First-principles data

HfFeBC [P4/nmm], +1.5% biaxial strain in the (001) plane | r²SCAN+SOC (remark: not the ground state) | electronic DOS in a window of about ±0.2 eV centered on the Fermi energy: 0.284 states/eV per atom | largest on-site spin moment: 1.646 μB | largest absolute orbital contribution to an atom's magnetic moment: 0.037 μB
LiNbFeSn [F-43m] | DFT-PBEsol | electron effective mass m*: 0.41 m_e
As2SSe2 [R-3m], at 2 GPa | HSE06+D3(BJ) | calculated direct band gap: 0.508 eV
CH₅NO₂ [Pc], under an applied pressure of 1 GPa | rVV10 | calculated bandgap: 4.33 eV